Computed values

amorphous In-Ga-O with In:Ga = 1:1, In atom (neighbours O at 2.11, 2.14, 2.29, 2.31 and 2.35 Å; H at 1.80 Å; nearest metal Ga at 3.19 Å; 1.8 Å from the defect) at two interstitial H from a split H2 (charge 0; as one H on metal and a hydroxyl; the metals nearest to either H are In at 1.8 Å, Ga at 2.3 Å, In at 2.7 Å, In at 2.7 Å and In at 2.8 Å) / HSE06 on r2SCAN geometries (remark: such values missed their lab check, which had only other elements; a learned potential made the glass) / quadrupole coupling C_Q of ¹¹⁵In -305 MHz / field-gradient asymmetry η 0.60
amorphous oxide with a metal composition of In:Ga:Zn = 3:2:1, In atom (bonded to 6 O; 3.85 Å from the defect) at an O vacancy holding two H (charge 0; as two H on metals; the missing O was bonded to 3 In and 1 Ga; nearest metals In at 2.1 Å, Ga at 2.2 Å, In at 2.4 Å, In at 2.4 Å and Ga at 3.7 Å) / LAK on r2SCAN geometries (remark: such values missed their lab check, which had only other elements; a learned potential made the glass) / quadrupole coupling C_Q of ¹¹⁵In -295 MHz
amorphous In-Zn-O with In:Zn = 5:1, In atom (bonded to 6 O at 2.14 to 2.29 Å), defect-free, quenched sample 7 / LAK on r2SCAN geometries (remark: such values missed their lab check, which had only other elements; a learned potential made the glass) / quadrupole coupling C_Q of ¹¹⁵In 150 MHz
amorphous oxide with a metal composition of In:Ga:Zn = 5:1:3, In atom (bonded to 6 O at 2.09 to 2.35 Å), defect-free, quenched sample 6 / LAK on r2SCAN geometries (remark: such values missed their lab check, which had only other elements; a learned potential made the glass) / quadrupole coupling C_Q of ¹¹⁵In -241 MHz
amorphous oxide with a metal composition of In:Ga:Zn = 2:1:2, In atom (with a share of the trapped electrons; neighbours O at 2.20, 2.21, 2.28, 2.36 and 2.38 Å; nearest metal In at 2.85 Å; 2.12 Å from the defect) at an O vacancy holding one H (charge -1; as H on metal; the missing O was bonded to 2 In and 2 Zn; nearest metals In at 2.0 Å, Zn at 2.0 Å, In at 2.1 Å, Zn at 2.3 Å and Ga at 3.4 Å) / HSE06 on r2SCAN geometries (remark: such values missed their lab check, which had only other elements; a learned potential made the glass; it may ionize in a larger cell; metals trap two of the electrons, and in HSE06 such forms are almost never as stable as charge +1) / quadrupole coupling C_Q of ¹¹⁵In -261 MHz / field-gradient asymmetry η 0.81
amorphous oxide with a metal composition of In:Ga:Zn = 4:2:3, In atom (bonded to 5 O; 2.58 Å from the defect) at an O vacancy with one H 2.2 Å away (charge -1; as H on metal; the missing O was bonded to 1 In, 1 Ga and 2 Zn; the metals nearest to the vacant site are Zn at 1.4 Å, Ga at 1.5 Å, Zn at 2.0 Å, In at 2.4 Å and Zn at 3.4 Å) / r2SCAN (remark: such values missed their lab check, which had only other elements; a learned potential made the glass; it may ionize in a larger cell; metals trap two of the electrons, and in HSE06 such forms are almost never as stable as charge +1) / quadrupole coupling C_Q of ¹¹⁵In -159 MHz / field-gradient asymmetry η 0.71
In2O3 with an amorphous structure, In atom (bonded to 5 O at 2.03 to 2.37 Å), defect-free, quenched sample 6 / LAK on r2SCAN geometries (remark: such values missed their lab check, which had only other elements; a learned potential made the glass) / quadrupole coupling C_Q of ¹¹⁵In -343 MHz
amorphous In-Ga-Zn oxide (In:Ga:Zn = 3:1:2), In atom (bonded to 6 O; 3.86 Å from the defect) at an O vacancy holding one H (charge -1; as H on metal; the missing O was bonded to 1 In and 2 Zn; nearest metals Zn at 1.8 Å, Zn at 2.0 Å, In at 2.1 Å, In at 3.3 Å and Ga at 3.4 Å) / HSE06 on r2SCAN geometries (remark: such values missed their lab check, which had only other elements; a learned potential made the glass; it may ionize in a larger cell; metals trap two of the electrons, and in HSE06 such forms are almost never as stable as charge +1) / quadrupole coupling C_Q of ¹¹⁵In -126 MHz